Calculations on GaZnCu2Y4 [R-3m] with r²SCAN yield a ΔE_f of -0.37 eV atom⁻¹.